Calculated properties

Compound	Functional	Remark	Result
NbSe$_{2}$ (0001) (P6$_{3}$/mmc) deposited on Bi$_{2}$TeO$_{6}$ (110) (Cmce)	r2SCAN+rVV10	this method failed a lab check: work of separation	W$_{sep}$ 0.37 J/m²
Sn$_{2}$S$_{3}$ (101) (Pnma) deposited on SiGe (110) (F$\bar{4}$3m)	r2SCAN+rVV10	-	W$_{sep}$ 0.49 J/m²; minimum interfacial distance 2.36 Å; interface dipole potential step ΔV -0.80 eV